Simulation summary

Formula & Space group & Case & Functional & Remark & Result \\
\hline
β-Ga2O3 (C2/m) with La on 4.17% of the Ga sites (1.6×10²¹ cm⁻³) & - & periodic array of neutral dopants, site beside 6 O, at the undoped r2SCAN lattice, site symmetry m, no spin-orbit coupling & r²SCAN & not checked against measurements & theoretical ⟨E⟩ − E_v of the impurity band in the bandgap 0.12 eV; theoretical offset from the valence band maximum to the bottom of the in-gap dopant band 0.06 eV; theoretical E_max(in-gap impurity band) − E_v 0.17 eV; in-gap impurity band filling 100 %; dopant (La) contribution to the in-gap defect band 7 %; degree of localisation of the in-gap impurity band on the atoms neighbouring La 53 % \\
elementary step Ti(N(CH3)2)2Cl2* + AlH3* → Ti(N(CH3)2)2Cl* + AlH3Cl* over the Al-terminated (110) surface of γ-TiAl & - & - & r²SCAN+rVV10//rev-vdW-DF2 & the same calculation in rev-vdW-DF2 missed its lab check; the slab's lower magnetic state isn't used; further bonds break past the saddle & ΔE‡ from the separately adsorbed reactants 0.93 eV \\
AlMe2Cl adsorbed on α-quartz SiO2(10-10) with 7.6 vicinal silanols per nm² & - & coverage 0.76 per nm², intact & r²SCAN+rVV10 & - & surface distortion energy 0.44 eV; adsorbate deformation energy 0.34 eV; interaction energy of adsorbate and substrate frozen in their adsorbed geometries -2.21 eV; E_c^nl contribution to E_ads -0.31 eV \\
Cl at the Σ3 (112)[1-10] symmetric tilt grain boundary in fcc Ir & - & substituting for Ir, 2.76 solute atoms per nm² & PBEsol + SOC + Landauer transport & the same calculation in r2SCAN missed its lab check on pure metals' clean boundaries; may not be converged & Δγ_GB (specific resistance change from the clean GB) 0.114 fΩ m²; RA product 0.715 fΩ m²; mean reflection coefficient for electrons 57.6 %; G/A (Landauer) 0.8057 ×10¹⁵ S/m² \\
the gas-phase reaction Ir(OAc)3 → Ir(OAc)2 + OAc & - & - & a collision-limit estimate on ωB97M(2)//PBE0-D3(BJ) & not checked against measurements & upper bound on log10(k∞/s⁻¹) at 200 °C -17.2; upper bound on log10(k∞/s⁻¹) at 300 °C -10.7; upper bound on log10(k∞/s⁻¹) at 400 °C -6.1 \\
Si27C18O45H54 model of porous organosilicate glass (SiCOH) with two methyls for every three silicon atoms & - & reaction Si-O + HBr → Si-Br + H-O of one molecule with one Si-O bond, at one 1.64 Å bond picked for a low transition state, with the attacked Si bonded to 3 O and 1 C, and the leaving O to 2 Si at an angle of 128° to the bond & r²SCAN on r²SCAN+rVV10 geometries & not checked against measurements; the glass is a bond-switching model & E(pre-reaction complex) − E(empty glass) − E(free molecule) -0.17 eV \\
isolated neutral B–Sc atom pair & - & lowest electronic state found, relative to the separate atoms & scalar-relativistic MP2 & not checked against measurements & E_int at R = 0.1 Å 7850.1 eV; E_int at R = 0.125 Å 5526.2 eV; E_int at R = 0.15 Å 4094.6 eV; E_int at R = 0.2 Å 2452.4 eV; E_int at R = 0.25 Å 1560.0 eV; E_int at R = 0.3 Å 1034.7 eV \\
gaseous ZrH4 & - & name: zirconium tetrahydride & ωB97M-V without VV10//ωB97X-D3(BJ) & - & μ 0.00 D \\
first-order saddle point on the gas-phase ligand-exchange pathway from Ga(CH3)3 + TiCl4 to Ga(CH3)2Cl + Ti(CH3)Cl3 & - & singlet path, step 1 of 2 & ωB97X-D3(BJ) & - & imaginary frequency ν‡ (absolute value) 25 cm^-1; Ga–Ti distance for the extra bond between the two reactants 2.68 Å; Mayer bond order of the extra gallium–titanium bond connecting the two reactant fragments 0.23; C–Ti distance for the extra bond between the two reactants 2.66 Å; Mayer bond order of the extra carbon–titanium bond connecting the two reactant fragments 0.33; Hirshfeld charge of the first reactant fragment 0.12 e \\
a-Ga-Zn-O (Ga:Zn = 1:1) containing an O_i defect & - & at a site where it rests at charge 0 as a peroxide ion, with O bonded to Ga at 1.91 Å, Zn at 2.00 Å, and O bonded to Ga at 1.89 Å, Zn at 2.32 Å & DD-PBE0 & a learned potential made the glass; not checked against measurements, and a related check on crystals missed; one site in one model & (0/−2) thermodynamic transition level below the conduction band edge 1.99 eV; (0/−2) thermodynamic transition level above the valence band edge 2.19 eV \\
bare Rh(111) slab & - & O atom (in C2CoNO3; bonded to N) of reacted Co(CO)3(NO) (split into C2CoNO3 (on Rh) and CO (on Rh)), coverage 1.01 per nm² & PBEsol ΔSCF on r²SCAN+rVV10 geometries & not checked against measurements; other products may be lower; a charge-transfer final state, so the main line may lie higher & O 1s core-level shift (CLS) from O bound to N in gas-phase Co(CO)3(NO) after conversion to the vacuum scale by adding the adsorbate-free surface's work function -2.69 eV \\
HCOOH adsorbed on Si(100)-(2×1), with one NH2 and one H on each dimer, and every NH2 on the same side of the row & - & coverage 0.85 per nm², intact & rev-vdW-DF2//r²SCAN+rVV10 & not checked against measurements; at best metastable, as a reacted form is lower in r2SCAN+rVV10 & adsorption energy (negative if bound) -0.65 eV \\
wurtzite AlN with Zn on 33.3% of the cation sites and Ta on 16.7% of the cation sites & - & stress-free, one quasi-random Al24Zn16Ta8N48 cell & r²SCAN+rVV10 & linear only in small strains & longitudinal acoustic velocity along c (open circuit) 6.79 km/s \\
zinc-blende indium phosphide & - & nearest-neighbor V_In–V_P pair, charge +1, spin 1/2, about Cs symmetry, nucleus: P with 3 In at 2.55 to 2.56 Å, with the most spin & DD-PBE0 on HSE06 geometries & the isotropic part lacks core polarization & isotropic ³¹P hyperfine coupling constant 230 MHz; ³¹P anisotropic hyperfine coupling constant b (A∥ = a + 2b) 213 MHz \\
aluminum (Al) & Fm-3m, No. 225 & free-standing 1.15 nm thick (111) film, 5 atomic layers, with 7.3 H atoms/nm² adsorbed in an ordered layer on the top face & r²SCAN & the adsorbed layer is unstable against desorbing as molecules & optimized spacing between layers 1 and 2, counted from the top surface 2.288 Å; optimized spacing between layers 2 and 3, counted from the top surface 2.334 Å; optimized spacing between layers 3 and 4, counted from the top surface 2.315 Å \\
bare Ru(0001) & - & trichloro(cyclopentadienyl)hafnium adsorbed on a full inhibitor layer of butanethiol (bound by BuSH → C4H9S* + ½ H2; 5.7 per nm²), 1.57 nm² cell & optB88-vdW//r²SCAN+rVV10 & not checked against measurements & molecular adsorption energy (negative if bound) -0.64 eV \\
zinc-blende boron phosphide & F-43m, No. 216 & W_B center, charge +1, 2 unpaired electrons, no free-carrier scattering, 1e20 defects/cm³ & HSE06 (partly with r²SCAN force constants) + T-matrix and Boltzmann transport & the same calculation in r2SCAN missed its lab check on dopants that give free carriers; leaves out scattering by the defect's spin or reorientation; from a small supercell, whose images affect the defect strongly & lattice thermal conductivity κ_L at 300 K in the mass-only approximation for defect scattering 133 W/(m K); phonon thermal conductivity at 300 K with defect-induced force-constant changes but no mass difference 192 W/(m K) \\
SiHI(a) → SiH(a) + I(a) on NiSi(111)-Ni/Si & - & - & harmonic transition-state theory on r²SCAN+rVV10//rev-vdW-DF2 & the same calculation in rev-vdW-DF2 missed its lab check on barriers & lg(k_fwd/s⁻¹) at 200 °C 9.1; lg(k_fwd/s⁻¹) at 300 °C 9.8; lg(k_fwd/s⁻¹) at 400 °C 10.2; 300 °C reverse rate constant per site at unit coverages, log10(k/s⁻¹) -0.3 \\
OH-terminated amorphous InGaZnO4 (6.9 OH nm⁻²) & - & band of the O-H stretch of OH bonded to two Zn (the lower in wavenumber of 2 such; one mode per cell), 1.2 nm² cell & r²SCAN+rVV10 & one small patch, and a learned potential made the glass & avg. bond length (stretching bonds) 0.965 Å; bond-parallel Cartesian force constant k_∥ between the two bonded atoms 48.8 eV/Å² \\
electron-impact cracking of IrO2Cl2 gas to IrO2Cl⁺ + Cl + 2e⁻ & - & - & PBE0-D3(BJ)//ωB97X-D3(BJ) & not checked against measurements & 0 K thermochemical threshold energy 11.84 eV \\
amorphous InZnO_x (In/Zn = 1/5) & - & O atom (neighbours Zn at 1.99 Å (which has 4 O), Zn at 2.06 Å (5 O), In at 2.10 Å (5 O), In at 2.19 Å (4 O); 3.26 Å from the defect) at an O vacancy (charge +1; the missing O was bonded to 2 In and 2 Zn; nearest metals In at 2.0 Å, Zn at 2.1 Å, In at 2.5 Å, Zn at 2.6 Å and Zn at 3.4 Å) & HSE06 on r²SCAN geometries & not checked against measurements; a learned potential made the glass; it may ionize in a larger cell; this form is never the stable one in HSE06 & Fermi contact coupling A_iso of ¹⁷O -93.0 MHz; smallest-magnitude principal value of the ¹⁷O hyperfine tensor -82.0 MHz; ¹⁷O hyperfine principal value (intermediate in magnitude) -82.0 MHz; principal ¹⁷O HFCC (largest in magnitude) -113 MHz \\
cubic boron nitride & - & Ni_B center & r²SCAN & - & Bader charge on Ni for defect charge state q = +2 1.15 e; Bader charge on Ni for defect charge state q = +1 1.15 e; Bader charge on Ni for defect charge state q = 0 1.15 e; Bader charge on Ni for defect charge state q = -1 0.98 e; Bader charge on Ni for defect charge state q = -2 0.66 e \\
C dangling bond (backed by three Si, a C adatom over a second-layer C) near the interface of nitrided SiO2 on the polar faces of 4H-SiC & - & 0.5 Å into the amorphous SiO2 from interface 1, the Si face, (0001), of 4H-SiC against nitrided SiO2, total charge 0, reaction: C• + H2 → C-H + H & HISS & one path at one site in one model; the same calculation in HSE06 missed its lab check & energy of the initial state with respect to the neutral dangling bond plus free H2 0.03 eV; ΔE_TS vs. DB⁰ + H2(g) 0.43 eV; ΔE_FS vs. DB⁰ + H2(g) -0.10 eV; ΔE(∞), reactants and products each at infinite separation -0.14 eV \\
NH2/NH-terminated amorphous Si3N4 (4.3 NH2/nm², 4.3 NH/nm²) & - & reaction RuO4 → RuO4* (in which the surface's Si-N bond parts), 1.16 nm² cell, gas at 10 Pa & transition-state theory on optB88-vdW//r²SCAN+rVV10 & r2SCAN+rVV10 missed its lab check on sticking probabilities; an electron probably moves on adsorption; an unconfirmed saddle; its edge-sharing tetrahedra may be unusually reactive; its electronic state is in doubt; one patch of a glass that a learned potential made; the slab has a lower form; with estimated vibrations & base-10 logarithm of the per-site net rate in s⁻¹ at 150 °C, assuming no competing reactions -3.6; base-10 logarithm of the per-site net rate in s⁻¹ at 250 °C, assuming no competing reactions -3.1; base-10 logarithm of the per-site net rate in s⁻¹ at 350 °C, assuming no competing reactions -4.2; base-10 logarithm of the per-site net rate in s⁻¹ at 450 °C, assuming no competing reactions -5.3 \\